Calculated properties

optB88-vdW predicts that a zirconium atom occupying a titanium lattice site in rhombohedral TiTaCo₃Cu in #160 (on 1 of 4 sublattice sites) has a D(E) averaged from about 0.4 eV below to about 0.4 eV above EF of 1.315 states/eV per atom.
DFT-HSE06 gives tetragonal Al₈Si (101) in #139 (10.8 Å thick film) a calculated VBM–CBM gap of 0.00 eV.
When CdO (cubic, Fm-3m) is measured, the formation enthalpy is -60.86 kcal/mol (298 K). DFT-r2SCAN predicts that tetragonal cadmium oxide in #140 has an E_f of -1.15 eV/atom.
rMS-RPBEl gives the (11-20) surface of ScInS2 in P63/mmc (9.2 Å film) an electron affinity (EA) of 2.66 eV.
DFT-r2SCAN predicts that hexagonal TiMo₃N₄ in #194 has a lattice constant a of 5.705 Å and a length of lattice vector c of 5.606 Å.
DFT-r2SCAN gives monoclinic ordered Ga₀.₇₅Al₀.₂₅As₀.₅Sb₀.₅ in #8 an E_f of -0.32 eV/atom.
DFT-PBEsol gives rhombohedral Ta₇V₆ (101̄1) in #166 (8.6 Å thick film) a D(E) averaged from about 0.2 eV below to about 0.2 eV above EF of 1.292 states/eV per atom.
DFT-r2SCAN gives tetragonal La₄PdPt₇Ag₂Ga₆ in #121 (remark: doubtful: it includes the strain energy of another functional's geometry) a mixing energy relative to La₂Pd₄AgGa₃ and La₂Pt₄AgGa₃ in the P4̄m2 structure of -5.522 meV/atom.
DFT (LDA) gives rhombohedral ordered Sn₀.₈Ge₀.₂Te (112̄0) in #166 (6.6 Å thick film) (remark: doubtful: the cells may differ in a second way, such as a distortion that only some of them made, so their differences needn't come from the stated change) a calculated VBM–CBM gap of 0.15 eV.
rMS-RPBEl gives the (001) surface of PtSbTe in P213 (13.1 Å film) a D(E) averaged from about 0.2 eV below to about 0.2 eV above EF of 0.356 states/eV per atom.
HSE06+D3(BJ) gives a phosphorus atom occupying a selenium lattice site (3-fold site) in rhombohedral Sb₃Se₄ in #166 (on 1 of 16 sublattice sites) (remark: doubtful) a substitutional energy of 0.28 eV.
DFT-r2SCAN gives orthorhombic LaYAu₂Ge₂ in #44 a D(E) averaged from about 0.4 eV below to about 0.4 eV above EF of 0.404 states/eV per atom.